[PBE] palladium nickel silicide PdNiSi2 (Pmc21), (0 1 0) surface plane, 11.7 Å thick film: N(E) within ~0.2 eV of EF = 0.476 states/eV per atom